Computed values

CuInPI (space group #24), +4.5% shear strain between [010] and [001] by GGA-PBE (remark: doubtful: the gap is so narrow that the bands may be inverted) => hole mass (harmonic mean over directions) 0.159 m_e
Ga$_7$P$_4$Sb$_3$ (space group #8), +1.5% biaxial strain in the (001) plane by GGA-PBE => longest distance from Sb to its first shell of neighbours 2.713 Å, strain normal to the (001) plane -0.990 %